Simulation summary

At the r²SCAN+rVV10 level, a single W adatom on Pt(111) under 3% of biaxial compression (remark: the program warned about an electronic state) shows a shortest distance to an Pt atom at the transition state of the lowest-barrier hop of 2.32 Å, an adatom height at the transition state of the easiest hop, relative to the clean surface's outermost atom of 1.70 Å, a QTAIM (Bader) charge at the saddle point of the lowest-barrier hop of 1.07 e and a size of the adatom's Hirshfeld spin moment at the activated state of the easiest hop of 0.52 Bohr magnetons.